We ran HSE06 ΔSCF on an O atom (bonded to 3 Al at 1.80 to 1.87 Å; 4.6 Å into the amorphous Al2O3 from the interface) in a stack of bilayer of a-Al2O3 on top of a-Si3N4 (remark: atoms' shifts narrowly missed their lab check; one small model of the interface) and found that its O 1s BE shift (reference: mean peak position inside the amorphous Al2O3 film) is -0.48 eV.
When an O atom (neighbours Ga at 1.88 Å (which has 5 O), Zn at 1.96 Å (4 O), In at 2.18 Å (5 O); 2.68 Å from the defect) at interstitial H (charge -1; as H on metal; nearest metals In at 1.9 Å, In at 1.9 Å, Ga at 2.8 Å, Ga at 2.8 Å and Zn at 3.2 Å) in amorphous form of InGaZnO4 is calculated with HSE06 ΔSCF on r²SCAN geometries (remark: not checked against measurements; a learned potential made the glass; usually not the lowest form at this charge; includes a lasting rearrangement of the glass; without the cell's charged background, about 0.2 eV higher per unit of positive charge), the O 1s BE shift vs. mean O BE of the defect-free film is -0.93 eV.